DFT results

Crystal; Space group; Case; Theory; Calculated band gap [eV]
Ga3N2P; Cmc21; (110) surface, 10.2 Å film; HSE06 hybrid DFT; 2.63
SrCaSn; -; thin (110)-oriented layer, thickness ~11 Å, Mg replacing the outermost Ca atoms; HSE06 hybrid DFT; 0.75